{"compound": "tetragonal CoAl2", "space_group": "P4/mmm", "system": "substitutional Sn on the Al site (Sn_Al), substitution level 1/16", "method": "DFT-PBEsol", "density of states N(E) averaged over approximately EF ± 0.4 eV [states/eV per atom]": 0.480}
{"compound": "orthorhombic Li2SiO3", "space_group": "Cmc21", "system": "substitutional B on the Si site (B_Si), substitution level 1/6", "method": "DFT-PBEsol", "cell spin magnetic moment [Bohr magnetons]": 1, "largest single-site spin moment (m_max) [Bohr magnetons]": 0.301}
{"compound": "Ca2LaZn2Ga2", "space_group": "R-3m", "system": "(11-20) surface, 6.6 Å film", "method": "DFT-r2SCAN", "density of states N(E) averaged over approximately EF ± 0.2 eV [states/eV per atom]": 0.833}
{"compound": "tetragonal InSn3", "space_group": "I4/mmm", "system": "substitutional Ag on the In site (Ag_In), substitution level 1/9", "method": "DFT-r2SCAN", "density of states N(E) averaged over approximately EF ± 0.4 eV [states/eV per atom]": 0.492}